crystal  symmetry  functional  normalized volume derivative of the magnetic moment, (V/M)(dM/dV)  bulk modulus of elasticity [GPa]
AlNi9Si2  P4/mmm, #123  r²SCAN  1.32  226